Simulation summary

Task: estimate the PBEsol result for CuAu-ordered In0.5Ga0.5Sb (uniaxially strained by +0.8% along [100]) (remark: without LO-TO splitting).
Answer: highest Γ-point phonon frequency 201 1/cm